Calculated properties

zinc(II) sulfide (P63mc, #186), at 5 GPa by DFT (r2SCAN) => change in volume -5.459 %
Mn3NbZn8 (P3m1), at 10 GPa by DFT (r2SCAN) => change in volume -8.106 %
Cd6S5Te (R3, #146), at 1.5 GPa by hybrid DFT (HSE06) => change in volume -2.562 %
AgCu2S2O10 (C2/m), at 2.5 GPa by DFT (r2SCAN) => change in volume -4.910 %